Computed values

- an extra Co atom in amorphous WO3, charge +3, mean over cells' lowest sites: r²SCAN (remark: this method missed its lab check; a learned potential made the glass) d_min(Co–X), X = any neighbouring atom 1.76 Å
- isolated Co atom dissolved in a-SiOC (9% C, no H), charge +1, mean over cells' lowest sites: r²SCAN (remark: this method missed its lab check; the glass is a bond-switching model) d_min(Co–X), X = any neighbouring atom 2.01 Å